Calculated properties

## trigonal Al₂InNP₂ (P3m1)
revPBE+D3(BJ) results
remark: without LO-TO splitting
top optical phonon: 532 cm-1

## Hf3Mo3Sn2 (R32)
SevenNet-l3i5 (machine-learned potential) results
remark: without LO-TO splitting
top optical phonon: 212 cm-1

## monoclinic ordered Mg₀.₂₅Cd₀.₅Zn₀.₂₅S (Cm)
PET-OMat-S (machine-learned potential) results
remark: without LO-TO splitting
top optical phonon: 332 cm-1

## Al2S3 (Cc)
DFT-r2SCAN results
remark: without LO-TO splitting
top optical phonon: 508 cm-1